DFT results

HSE run on Pt8GaGe2 (space group Immm, orthorhombic) finished: calculated band gap = 0.00 eV
TM run on Ta4VMn5 (space group P4/mmm, tetragonal), (001) plane strained biaxially by +1% finished: calculated band gap = 0.00 eV
HSEsol run on Pd20AgAu3 (space group I4/mmm, tetragonal) finished: calculated band gap = 0.00 eV
r2SCAN+D3(BJ) run on Pb4H6Cl10Si4 (space group P-1, triclinic) finished: calculated band gap = 2.47 eV
HSE run on Hf2ZrSnSe8 (space group C2/m, monoclinic) finished: calculated band gap = 0.00 eV
HSE run on La5SbBi4 (space group I4/m, tetragonal) finished: calculated band gap = 0.00 eV
HSE run on MgVN2 (space group P63/mmc, hexagonal) (remark: doubtful) finished: calculated band gap = 0.42 eV
r2SCAN+D3(BJ) run on WMo3S7Se (space group P3m1) finished: calculated band gap = 0.59 eV
HSE run on LaYO3 (space group R-3, rhombohedral), R-3 ordering, 56% unlike pairs (remark: doubtful: a label or description may not fit the structure that was computed) finished: calculated band gap = 5.61 eV
HSE run on L21 Ni2CuSn, (111) plane strained biaxially by -2% finished: calculated band gap = 0.00 eV
GGA-PBEsol run on Sc2SbSe (space group R-3m), on the lattice of Sc2SbTe finished: calculated band gap = 0.00 eV
r²SCAN run on Zr8SiC3 (space group R-3m, rhombohedral), under 8 GPa pressure finished: calculated band gap = 0.00 eV